Calculated properties

1. amorphous In-Zn-O with In:Zn = 1:2, Zn atom (bonded to 4 O; to 5 O without the defect; 2.35 Å from the defect) at interstitial H (charge +1; as a hydroxyl; nearest metals Zn at 2.3 Å, In at 2.5 Å, In at 2.6 Å, In at 2.8 Å and In at 2.9 Å): LAK on r2SCAN geometries (remark: such values missed their lab check; a learned potential made the glass) nuclear quadrupole coupling constant C_Q of ⁶⁷Zn 19.2 MHz
2. amorphous Ga-Zn-O with Ga:Zn = 1:5, Zn atom (bonded to 4 O at 1.91 to 2.05 Å), quenched sample no. 7, free of defects: LAK on r2SCAN geometries (remark: such values missed their lab check; a learned potential made the glass) nuclear quadrupole coupling constant C_Q of ⁶⁷Zn 22.5 MHz
3. amorphous Ga-Zn-O with Ga:Zn = 1:2, Zn atom (bonded to 3 O; to 4 O without the defect; 3.83 Å from the defect) at an O vacancy (charge 0; the missing O was bonded to 1 Ga and 3 Zn; nearest metals Zn at 1.4 Å, Zn at 1.8 Å, Zn at 1.8 Å, Ga at 3.2 Å and Zn at 3.2 Å): r2SCAN (remark: such values missed their lab check; a learned potential made the glass; includes a lasting rearrangement of the glass; the sign means little, as η is near 1) nuclear quadrupole coupling constant C_Q of ⁶⁷Zn 48.5 MHz, electric field gradient asymmetry parameter 0.94